crystal & case & functional & remark & E$_{seg}$ relative to a substitutional site in bulk Mo (negative if bound) [eV] \\
\hline
Hf at the Σ13 symmetric tilt grain boundary of bcc Mo with boundary plane (510) and tilt axis [001] & Mo substitutional site, 3.5 Å off the boundary plane, 1 solute/0.76 nm² & r2SCAN & this method missed its lab check & -0.02 \\